Calculated properties

clean Si(001)-(2×1) modelled with a four-dimer supercell, reaction SiH3CH3(g) → SiH2CH3* + H* (dissociative adsorption) at the two atoms of one dimer (bare Si and bare Si), in-plane supercell area 1.18 nm²; rev-vdW-DF2//r²SCAN+rVV10 (remark: not checked against measurements); adsorption energy before reaction (negative if bound) -0.55 eV; ΔE_rxn from the separated reactants to the product -2.13 eV
OH-terminated a-SiO2, 4.1 OH/nm², etch step (*O)2Si(OH)2 + HF(g) → (*O)2SiF(OH) + H2O(g) (HF replacing OH, with a neighbouring group of the surface as the proton's relay), Si site, starting Si-O bonds (Å): 1.60, 1.63, 1.64, 1.64, cell 1.45 nm²; HSE06-D3(BJ)//r²SCAN+rVV10 (remark: not checked against measurements; one patch of a glass that a learned potential made; one site of one small amorphous model; the surface is metastable, as it has a lower form); adsorption energy before reaction (negative if bound) -0.74 eV; overall reaction energy, separated reactants to separated products -0.04 eV; best-site net reaction energy including product desorption, relative to the separated reactants -0.27 eV; ΔE_rxn (separated reactants → adsorbed products, before desorption) -0.20 eV